Calculated properties

a-InGaZnO₄ (cooling rate 270 K/ps), Ga atom (bonded to 4 O at 1.84 to 1.92 Å), defect-free, melt-quenched sample 8 by LAK on r2SCAN geometries (remark: such values missed their lab check; a learned potential made the glass; the sign means little, as η is near 1) -> ⁷¹Ga quadrupole coupling C_Q (eQV_zz/h) -10.5 MHz